- Ti4InAlN2 [P-6m2]: r2SCAN cell volume per atom 13.7 Å³ per atom
- Sc6Ge2BiSe3 [C2/m]: r2SCAN DOS at E_F with SOC 0.24 per eV per atom